monoclinic TiZrSrBaO6 (Pm), 1/1 superlattice by r2SCAN => mean distance from Ba to its 12 nearest neighbours 2.920 Å, mean distance from Sr to its 12 nearest neighbours 2.864 Å
MoS2, atomically thin sheet, bilayer, one layer rotated by 180°, S directly above S by rev-vdW-DF2 => ionization energy 5.89 eV
tetragonal InNi2Ag (P4/mmm) by MACE-MPA-0 (machine-learned potential) => shear modulus (Hill average) 42.69 GPa, Young's modulus (Hill average) 114.5 GPa, elastic constant C11 181.8 GPa, elastic constant C12 68.06 GPa, elastic constant C13 112.5 GPa, elastic constant C33 130.8 GPa
tetragonal ScLi (P4/nmm), 4/4 superlattice by LDA => volume 20.5 Å³/atom
monoclinic SnPb5Se6 (C2/m) by r2SCAN => energy of formation -0.63 eV/atom
InSbSe2Te, atomically thin sheet, parallel bilayer, Te-on-In stacking by RPBE+D3 (remark: doubtful) => electron affinity 5.49 eV
Sb2SSeTe, atomically thin sheet, double layer, interlayer rotation 180°, Te at the Sb top site by PBE+D3(BJ) => lattice constant a 4.041 Å, mean distance to the nearest neighbour 2.855 Å, height between the outermost atoms 16.54 Å, spacing of the two layers' centres 9.669 Å
orthorhombic VTaCN (Pmn2_1), 1/1 superlattice by PET-OMat-S (machine-learned potential) => bulk modulus 301 GPa